Calculated properties

crystal & system & theory & ionization potential [eV] \\
\hline
InGaAlAs3 & (100) film, about 8 Å thick ({100} on the underlying tetragonal axes) & GGA-PBEsol & 5.02 \\